DFT results

HISS run on La5NiTe2(100) (Pbam), 12.1 Å thin film (remark: doubtful: it includes the strain energy of another functional's geometry) finished: surface energy per unit area = 0.61 J/m2
HSEsol run on Ag3BrI2 (Imm2), (010) surface, 20.2 Å film finished: calculated minimum direct band gap = 2.486 eV
DFT (PBEsol) run on LuTeH(11-20) (P-6m2), 7.7 Å thin film finished: surface energy per unit area = 0.88 J/m2
DFT (r2SCAN) run on Mg2VO4 (Fd-3m), substitutional Mn on the Mg site, sublattice concentration 1/8 (remark: doubtful: this method may have relaxed the cell to another structure than the given one) finished: near-Fermi-level density of states (DOS, window half-width ≈ 0.4 eV) = 0.245 states/eV per atom
MS-PBEl run on Hf2VC3 (P-3m1), substitutional Ge on the C site (next to 3 Hf and 3 V), sublattice concentration 1/12 finished: near-Fermi-level density of states (DOS, window half-width ≈ 0.4 eV) = 0.335 states/eV per atom
DFT (PBEsol) run on TaSi7C8 (R3m) finished: near-Fermi-level density of states (DOS, window half-width ≈ 0.4 eV) = 0.140 states/eV per atom
hybrid DFT (HSE06) run on ordered In0.6Ga0.4P0.8Sb0.2(010) (Cm), 6.2 Å thin film finished: calculated band gap = 1.10 eV
optB88-vdW run on Ta2NbWS8 (Pmm2), neutral W on the Ta site (site 1 of 2), cell size N_atoms = 24 finished: near-Fermi-level density of states (DOS, window half-width ≈ 0.4 eV) = 0.526 states/eV per atom